{"compound": "Fm-3m KF(100) on P21/m Zn3Mo2O9(001)", "method": "r2SCAN+rVV10 with HSE06 band edges", "valence band offset (KF relative to Zn3Mo2O9) [eV]": -2.08, "conduction band offset (KF relative to Zn3Mo2O9) [eV]": 1.92}
{"compound": "Be2Ni2OsPa (041) surface", "space_group": "Cmmm, orthorhombic", "system": "no spin", "method": "r2SCAN meta-GGA", "γ_surf [J m⁻²]": 2.41}
{"compound": "Tl2Ge2O7", "space_group": "Imma", "method": "r2SCAN meta-GGA", "V/N [A^3/atom]": 11.2}
{"compound": "Fd-3m lanthanum hafnate (110) covered by F-43m gallium nitride (110)", "method": "r2SCAN+rVV10", "W_sep [J m⁻²]": 1.03, "shortest interatomic distance across the interface [Å]": 1.88, "interface dipole (ID) [eV]": 0.808}
{"compound": "monolayer MoSi2N4 contacted by hafnium ditelluride", "method": "r2SCAN+rVV10", "work per unit area to rigidly separate the interface [J m⁻²]": 0.271, "sheet-to-surface distance [Å]": 3.53, "WF of the contact [eV]": 4.85, "sheet-induced vacuum level shift [eV]": -0.135}
{"compound": "monolayer tungsten diselenide contacted by zirconium silicon selenide", "method": "r2SCAN+rVV10 with HSE06 band edges", "remark": "this method failed a lab check: a barrier's change between two contacts, against spectra", "electron barrier height [eV]": 1.48, "hole barrier height [eV]": 0.269}
{"compound": "CsLaO2", "space_group": "R-3m, rhombohedral", "method": "r2SCAN meta-GGA", "net magnetization [μ_B/atom]": 0.00}
{"compound": "P6_3/mmc hafnium (0001) covered by Fm-3m tantalum carbide (100)", "method": "r2SCAN+rVV10", "W_sep [J m⁻²]": 3.68, "shortest interatomic distance across the interface [Å]": 2.25, "ΔΦ (TaC relative to Hf) [eV]": -0.971}